The (Ge_Al + Cl_O) complex in α-Al2O3 (R-3c) (charge +1, spin 1/2, about C1 symmetry, nucleus: O with 3 Al at 1.85 to 2.01 Å and 1 Ge at 2.18 Å, 2.18 Å from the atom with the most spin) was studied in r²SCAN on HSE06 geometries (remark: this charge is never the stable one; in a test radical the isotropic part was over 25% off the all-electron value), where its isotropic ¹⁷O hyperfine coupling a equals -55.5 MHz and its axial ¹⁷O hyperfine coupling b (A∥ = a + 2b) equals -12.2 MHz. Within DD-PBE0 on HSE06 geometries, the (Ga_Mg + Ga_Mg) complex in rock-salt MgO (charge +1, spin 1/2, about C2v symmetry, nucleus: O with 1 Ga at 2.07 Å and 5 Mg at 2.09 to 2.13 Å, 2.07 Å from the atom with the most spin, mean of 2 alike) (remark: this charge is never the stable one) is found to have an isotropic ¹⁷O hyperfine coupling a of -116 MHz, an axial ¹⁷O hyperfine coupling b (A∥ = a + 2b) of -10.2 MHz, a quadrupole coupling eQVzz/h of ¹⁷O of -1.60 MHz and a net spin on the atom (in its Voronoi cell) of 0.069 electrons.